DFT results

Within DFT-r2SCAN, orthorhombic FeCo$_2$BeSi$_2$(131) surface [Cmmm, #65] is found to have an E$_{surf}$ of 2.0 J/m².